- hexagonal lutetium nickel gallium germanide Lu₃NiGa₂Ge₃ in P6̄2m: DFT-PBEsol formation energy per atom -0.61 eV/atom
- cubic Mo₃Zn intermetallic in Pm3̄n: PET-OMat-S (machine-learned potential) formation energy per atom 0.08 eV/atom